Computed values

[PBE0-D3(BJ) on r2SCAN+rVV10 geometries] OSG network (SiCOH) of composition Si32C16O48H32 whose bridging units are 25% CH2, one NH3 molecule, in the limiting constriction of one cell, whose centre lies 1.92 Å from the nearest atom of the undistorted network, shortest contact 1.93 Å for H···H (remark: not checked against measurements; the glass is a bond-switching model; a lower path may be missing; the top is approximate, as no saddle converged): activation energy for permeation, from the gas phase to the top of the easiest path through the glass = 0.59 eV, migration energy Em (deepest site to the peak of the lowest-barrier path across the glass) = 1.09 eV
[B3LYP-D4/C-PCM] first intermediate (INT1) of the Si(CH3)(NH2)2-NHSiH3 + HF2⁻ reaction in water (Si–N bond cleavage, cluster model of SiCN), 3 further explicit waters, etchant at 1 mol/L, associative path; at this point: adduct: Si(central)–N(leaving) bond length = 1.744 Å, interatomic distance between Si and F in the new bond = 1.747 Å, ∠(new ligand–central atom–leaving group) = 90 degrees